Computed values

Within PBEsol, Ag4Zn2Si2Se3S5 (P1) (+4.5% uniaxial strain along [100]) is found to have a computed lowest direct bandgap of 1.184 eV. Mg5ZnS2Se2Te2 (P1) was studied in r2SCANh, where its computed lowest direct bandgap equals 2.894 eV. inverse spinel magnesium gallate (Imma, #74) was studied in MN12-SX, where its computed lowest direct bandgap equals 4.779 eV. KNbO3 (P4mm) was studied in HSE06, where its computed lowest direct bandgap equals 3.908 eV.